Computed values

Within r2SCAN+rVV10, tetragonal HfO2(101)/cubic ZrO2(111) is found to have a W_sep of 2.88 J m⁻², a closest atomic contact across the interface of 2.07 Å and an interface dipole of 0.126 eV.
Within r2SCAN with HSE06 band edges, Zn on ZnTe(001) (remark: this method failed a lab check: a barrier's change between two contacts on one III–V crystal; this method failed a lab check: a barrier's change between two nitrides or other such compounds on Si or Ge) is found to have a φBn of 0.971 eV and a φBp of 0.988 eV.
Within r2SCAN+rVV10, tetragonal BaNb4O6(001)/rhombohedral CaPdF6(11-20) (remark: this method failed a lab check: work of separation) is found to have a W_sep of 3.82 J m⁻².
Al2O3 with a Tc metal gate was studied in DFT (r2SCAN) (remark: a learned potential made the glass), where its workfunction of the detached gate metal equals 4.18 eV and its work of separation W_sep without relaxation equals 2.15 J m⁻².